Task: estimate the derived from HSE06, and from the study of doping limits (r2SCAN, against HSE06's band edges) result for monoclinic ZnMoO4.
Answer: separation of the n-type and p-type Fermi-level pinning energies 1.97 eV

Task: estimate the derived from HSE06, and from the study of doping limits (r2SCAN+rVV10, against HSE06's band edges) result for HgZn2Se3 (Cc, No. 9).
Answer: separation of the n-type and p-type Fermi-level pinning energies 1.83 eV

Task: estimate the derived from HSE06, and from the study of doping limits (r2SCAN+rVV10, against HSE06's band edges) result for Cs2CaSe2 (Ibam, No. 72).
Answer: separation of the n-type and p-type Fermi-level pinning energies 3.28 eV

Task: estimate the derived from HSE06, and from the study of doping limits (r2SCAN+rVV10, against HSE06's band edges) result for rhombohedral K2Sn2O3 (R-3m, No. 166).
Answer: separation of the n-type and p-type Fermi-level pinning energies 2.42 eV

Task: estimate the derived from HSE06, and from the study of doping limits (r2SCAN+rVV10, against HSE06's band edges) result for Cu2Al2Te3Se (C2).
Answer: separation of the n-type and p-type Fermi-level pinning energies 1.06 eV

Q: What does derived from HSE06, and from the study of doping limits (r2SCAN+rVV10, against HSE06's band edges) give for SnGeTe2 (Pm, No. 6)?
A: The separation of the n-type and p-type Fermi-level pinning energies is 0.42 eV.

Q: What does derived from HSE06, and from the study of doping limits (r2SCAN, against HSE06's band edges) give for Ca3Ga2P4 (C2/c, No. 15)?
A: The separation of the n-type and p-type Fermi-level pinning energies is 1.77 eV.

Task: estimate the derived from HSE06, and from the study of doping limits (r2SCAN, against HSE06's band edges) result for wurtsalt ZnZrN2 (P3m1, No. 156).
Answer: separation of the n-type and p-type Fermi-level pinning energies 1.02 eV